Calculated properties

[HSE06 hybrid DFT] cubic BN, substitutional vanadium on the B site, minimum-energy configuration at every charge state (remark: it may have changed its form; not checked against measurements): (0/-1) charge transition level above the VBM at +1% strain under uniaxial stress along [110], most favorable defect orientation = 5.377 eV